First-principles data

formula; space group; method; remark; alloy formation enthalpy from the P4mm parent compounds K2Li2SSe and K2Na2SSe [meV/atom]
K4Na3LiS2Se2; Fmm2; HSE06; doubtful: it includes the strain energy of another functional's geometry; 12.68